Task: estimate the harmonic transition-state theory on RPBE//rev-vdW-DF2 result for the reaction Zn(C2H5)2* → Zn(C2H5)* + C2H5* on Mo(110) precovered with 10.7 F per nm² (1.12 nm² cell) (remark: the layer has a lower arrangement that the search missed; the layer rearranges into a higher form than its reference, and a lower one may exist; no saddle, as the path falls straight to the products; may be too fast, as any rise to the separated fragments isn't counted).
Answer: log10 of the reactive sticking probability at 300 °C, assuming no blocking by the layer -6.9